{"formula": "reduced-density amorphous InGaZnO4 (ρ = 5.53 g cm⁻³)", "case": "O atom (bonded to 2 In, 1 Ga and 1 Zn; 2.45 Å from the defect) at an O vacancy with one H 2.2 Å away (charge -1; as H on metal; the missing O was bonded to 2 In and 1 Ga; the metals nearest to the vacant site are In at 1.4 Å, In at 1.9 Å, Ga at 2.9 Å, Zn at 3.0 Å and Ga at 3.1 Å)", "xc": "HSE06 on r²SCAN geometries", "remark": "such values missed their lab check; a learned potential made the glass; it may ionize in a larger cell; metals trap two of the electrons, and in HSE06 such forms are almost never as stable as charge +1", "quadrupole coupling C_Q of ¹⁷O [MHz]": 3.14}
{"formula": "amorphous indium gallium zinc oxide with an atomic ratio of In:Ga:Zn = 5:1:6", "case": "In atom (bonded to 6 O; 2.64 Å from the defect) at interstitial H (charge -1; as a hydroxyl; nearest metals In at 2.6 Å, In at 2.6 Å, In at 2.6 Å, Ga at 2.7 Å and Zn at 2.9 Å)", "xc": "DFT (r2SCAN)", "remark": "not checked against measurements; a learned potential made the glass; it may ionize in a larger cell; metals trap two of the electrons, and in HSE06 such forms are almost never as stable as charge +1; includes a lasting rearrangement of the glass; without the cell's charged background, about 0.2 eV higher per unit of positive charge; with the core hole its sign may differ", "initial-state In 1s binding-energy shift (relative to its element's mean in the defect-free film) [eV]": 0.23, "initial-state In 1s binding-energy shift (relative to the same atom without the defect) [eV]": 0.60}
{"formula": "reaction NiCp(NO)* → Ni(NO)* + (Cp)* on Ni-terminated δ-Ni2Si(100) (axes b < a < c) precovered with 2.9 N(CH3)2 per nm²", "case": "periodic surface cell of 1.05 square nanometres", "xc": "optB88-vdW//rev-vdW-DF2", "remark": "the same calculation in rev-vdW-DF2 missed its lab check on clean surfaces' barriers; the barrier may be too high, as the path starts above the reactants' lowest state; the layer rearranges into a higher form than its reference, and a lower one may exist; a lower path, on which other bonds change too, may exist", "energy of the transition state relative to the gas-phase reactant [eV]": -0.76, "energy of the transition state less that on the clean surface, both relative to the gas [eV]": 1.05}
{"formula": "amorphous oxide of Ga and Zn in the atomic ratio 1:1", "case": "Ga atom (bonded to 5 O; 4.00 Å from the defect) at interstitial H (charge -1; as H on metal; nearest metals Zn at 1.6 Å, Ga at 2.1 Å, Ga at 2.4 Å, Zn at 3.0 Å and Zn at 3.1 Å)", "xc": "LAK on r²SCAN geometries", "remark": "such values missed their lab check; a learned potential made the glass; usually not the lowest form at this charge", "quadrupole coupling C_Q of ⁷¹Ga [MHz]": -1.9}
{"formula": "Al(acac)(CH3)2 adsorbed on Al/Ru-terminated RuAl(110)", "case": "acac: acetylacetonate", "xc": "r²SCAN+rVV10//rev-vdW-DF2", "remark": "the same calculation in rev-vdW-DF2 missed its lab check on binding energies; the slab's lower magnetic state isn't used", "harmonic free energy of adsorption at 10 Pa (200 °C) [eV]": -1.09, "harmonic free energy of adsorption at 10 Pa (300 °C) [eV]": -0.75, "harmonic free energy of adsorption at 10 Pa (400 °C) [eV]": -0.42}
{"formula": "fluorinated (-111) surface of monoclinic HfO2 with 18.3 F atoms per nm²", "case": "surface Hf atom (bonded to 4 F and 4 O; 2.3 Å below the adsorbate-free surface's top heavy atom) beside intact adsorbed H2O2, coverage = 0.76/nm2", "xc": "r²SCAN ΔSCF on r²SCAN+rVV10 geometries", "remark": "its lab check passed, but had no case like this; the surface is metastable, as it has a lower form; a bond of the surface opens; less sure for a transition metal in a compound", "core-level Hf 4f7/2 binding-energy shift (relative to the substrate's own line) [eV]": 1.10, "initial-state part of the Hf 4f7/2 shift (relative to the substrate's own line) [eV]": 0.80, "final-state (screening) part of the Hf 4f7/2 shift (relative to the substrate's own line) [eV]": 0.30}
{"formula": "the gas-phase protolysis ZrF4 + (CH3)2NNH2 → Zr(CH3N(CH3)NH)F3 + HF", "xc": "CCSD(T)//ωB97X-D3(BJ)", "remark": "the same calculation in ωB97M-V missed its lab check on transition metals' reaction enthalpies", "reaction enthalpy at 298 K [kJ/mol]": 37.6}
{"formula": "molybdenum monophosphide (MoP)", "sg": "P-6m2", "case": "cleavage along the (11-20) plane, WC-type phase, cut through a 1.62 Å interlayer gap, Mo and P atoms in the outermost plane of each half", "xc": "RPBE on rescaled r²SCAN geometries", "remark": "not checked against measurements; may be of another magnetic state; may depend on the slab's thickness", "relaxed work of separation (both faces together, in the 1×1 cell) [J/m²]": 4.43}
{"formula": "pristine (1-102) face of the α polymorph of Al2O3", "case": "ordered monolayer of the carboxylic acid C11H5F17O2 (R-COOH → RCOO* + H*, R = 1H,1H,2H,2H-perfluorodecyl, H* on a surface anion), molecular coverage 2.05 nm⁻², 1 per periodic cell", "xc": "optB88-vdW on rev-vdW-DF2 geometries", "remark": "not checked against measurements", "reaction energy per molecule (from the uncoated surface and the gas, negative if favourable) [eV]": -4.31}
{"formula": "tungsten hemicarbide (W2C)", "sg": "P-31m", "case": "solute Nb atoms, element-rich limits at μi = μi(pure element) or where a vacancy formation energy reaches zero, other compounds neglected", "xc": "DFT (r2SCAN)", "remark": "not checked against measurements", "equilibrium activation energy of diffusion as an interstitial, from its most stable site (W-rich) [eV]": 8.11, "equilibrium activation energy of diffusion as an interstitial, from its most stable site (C-rich) [eV]": 8.15}
{"formula": "amorphous oxide of Ga and Zn in the atomic ratio 5:1", "case": "O atom (bonded to 3 Ga; 3.09 Å from the defect) at an O vacancy with one H 2.2 Å away (charge -1; as H on metal; the missing O was bonded to 2 Ga and 1 Zn; the metals nearest to the vacant site are Ga at 1.6 Å, Ga at 1.7 Å, Zn at 2.4 Å, Ga at 3.0 Å and Ga at 3.1 Å)", "xc": "LAK on r²SCAN geometries", "remark": "such values missed their lab check; a learned potential made the glass; metals trap two of the electrons", "quadrupole coupling C_Q of ¹⁷O [MHz]": 3.41}
{"formula": "amorphous In-Ga oxide (In:Ga = 1:2)", "case": "O atom (bonded to 3 Ga at 1.83 to 1.99 Å), defect-free, quenched sample 8", "xc": "r²SCAN with semicore states", "remark": "such values missed their lab check; a learned potential made the glass", "quadrupole coupling C_Q of ¹⁷O [MHz]": 4.77}
{"formula": "WSe2 multilayer of 6 layers in the AbA BcB AbA CaC AbA BcB stacking order", "case": "site letters run upward through the stack, cations lowercase and anions uppercase", "xc": "rev-vdW-DF2", "remark": "not checked against measurements; sensitive to the choice of valence shells", "spacing between the facing atomic planes of layers 1 and 2 (from the bottom) [Å]": 3.183, "spacing between the facing atomic planes of layers 2 and 3 (from the bottom) [Å]": 3.182, "spacing between the facing atomic planes of layers 3 and 4 (from the bottom) [Å]": 3.185, "spacing between the facing atomic planes of layers 4 and 5 (from the bottom) [Å]": 3.183, "spacing between the facing atomic planes of layers 5 and 6 (from the bottom) [Å]": 3.183}
{"formula": "amorphous In-Zn oxide (In:Zn = 1:2)", "case": "Zn atom (bonded to 3 O and 1 H; to 4 O without the defect; 1.83 Å from the defect) at an O vacancy holding one H (charge +1; as H on metal; the missing O was bonded to 4 Zn; nearest metals Zn at 1.9 Å, Zn at 1.9 Å, Zn at 2.0 Å, Zn at 2.5 Å and Zn at 3.5 Å)", "xc": "DFT (r2SCAN)", "remark": "such values missed their lab check; a learned potential made the glass", "quadrupole coupling C_Q of ⁶⁷Zn [MHz]": -24.5, "field-gradient asymmetry η": 0.86}
{"formula": "amorphous indium gallium zinc oxide with an atomic ratio of In:Ga:Zn = 2:1:3", "case": "O atom (bonded to 3 In and 1 Ga at 1.89 to 2.43 Å), pristine, quenched model 4", "xc": "r²SCAN with semicore states", "remark": "such values missed their lab check; a learned potential made the glass", "quadrupole coupling C_Q of ¹⁷O [MHz]": 3.39}
{"formula": "clean bixbyite In2O3(111) surface", "case": "N atom (bonded to 2 C, and to In of the surface) of intact adsorbed pyridine, coverage = 0.56/nm2", "xc": "r²SCAN ΔSCF on r²SCAN+rVV10 geometries", "remark": "not checked against measurements", "core-level N 1s binding-energy shift (relative to N bonded to 2 C in gaseous pyridine) [eV]": 0.53, "initial-state part of the N 1s shift (relative to N bonded to 2 C in gaseous pyridine) [eV]": 2.22, "final-state (screening) part of the N 1s shift (relative to N bonded to 2 C in gaseous pyridine) [eV]": -1.69}
{"formula": "non-polar Pbcn phase of Hf0.75Zr0.25O2 with 3.12% of the cations replaced by Ti", "case": "fully relaxed Hf23Zr8TiO64 supercell, one special quasi-random structure", "xc": "DFT (LDA)", "remark": "not checked against measurements", "shortest edge of the pseudocubic cell [Å]": 4.899, "middle edge of the pseudocubic cell [Å]": 5.133, "longest edge of the pseudocubic cell [Å]": 5.616}
{"formula": "Cl-adsorbed In0.5Ga0.5As(110) (θ = 4.1 Cl/nm², initially adsorbate-free surface)", "case": "removal of one surface atom as InCl3(g), in-plane supercell area: 1.46 nm2", "xc": "RPBE//r²SCAN+rVV10", "remark": "not checked against measurements; a rebuilt layer, which a real surface needn't reach; an upper bound; the alloy is an ordered stand-in", "removal energy (at the easiest site found, with any ligands taken from the surface) [eV]": 1.49}
{"formula": "monoclinic Hf0.5Zr0.5O2, space group P21/c, doped with gadolinium (12.5% of cation sites) and containing 3.12% compensating oxygen vacancies", "case": "lattice-matched to the polar phase's (001) plane under -2% biaxial strain, own minimum-energy orientation, cation disorder from a single Hf14Zr14Gd4O62 SQS", "xc": "r²SCAN+rVV10", "remark": "not checked against measurements", "energy relative to the polar Pca21 film [meV per formula unit]": 2.9}
{"formula": "the gas-phase dissociative ionization e⁻ + MnCp(CO)(OH2) → Mn(CO)(OH2)⁺ + Cp + 2 e⁻", "xc": "r²SCAN-D4//ωB97X-D3(BJ)", "remark": "not checked against measurements; a ground state's spin is unsure", "thermochemical threshold energy at 0 K [eV]": 9.00}
{"formula": "HF-mediated Ge–O bond cleavage in Ge(GeH3)3–OGeH3 in water, a cluster model of germanium's native oxide", "case": "1 M etchant, 3 more waters treated explicitly, associative channel", "xc": "PBE0-D3(BJ)/SMD//B3LYP-D4", "remark": "this method missed its lab check; no saddle was found, so a constrained structure stands in for it", "Gibbs energy of the first transition state relative to the separated reactants (Ge-F forms, 25 °C) [kJ/mol]": 73.1, "Gibbs energy of the second transition state relative to the separated reactants (Ge-O breaks, 25 °C) [kJ/mol]": 28.1}
{"formula": "hexagonal La2O3(0001) with no adsorbed species", "case": "top La atom (originally bonded to 6 O) carrying 3 Cl and 1 NH3 (the surface has 3 H on its O atoms), in-plane supercell area: 1.20 nm2", "xc": "r²SCAN+rVV10", "remark": "a state may be metastable", "Bader charge of the La atom [e]": 2.12, "total Bader charge of the ligands [e]": -2.29, "outward displacement of the La atom [Å]": 1.15, "length of the La atom's shortest bond to the surface [Å]": 2.31, "number of the La atom's remaining bonds to the surface": 3}
{"formula": "amorphous oxide of In and Zn in the atomic ratio 1:3", "case": "Zn atom (bonded to 4 O; 2.44 Å from the defect) at two interstitial H from a split H2 (charge 0; as one H on metal and a hydroxyl; the metals nearest to either H are Zn at 1.6 Å, Zn at 2.3 Å, Zn at 2.4 Å, Zn at 2.4 Å and Zn at 2.6 Å)", "xc": "DFT (r2SCAN)", "remark": "not checked against measurements; a learned potential made the glass; with the core hole its sign may differ", "initial-state Zn 1s binding-energy shift (relative to its element's mean in the defect-free film) [eV]": 0.03, "initial-state Zn 1s binding-energy shift (relative to the same atom without the defect) [eV]": 0.34}
{"formula": "clean Ir(111) surface", "case": "Br atom (bonded to Ti) of intact adsorbed TiBr4, coverage = 0.98/nm2", "xc": "r²SCAN on r²SCAN+rVV10 geometries", "Bader charge of Br (ground state) [e]": -0.52, "Bader charge of Br (with the core hole, counting its charge) [e]": 0.05, "adsorbate's gain of Bader electrons with the core hole (which overstates the charge transfer)": 0.68}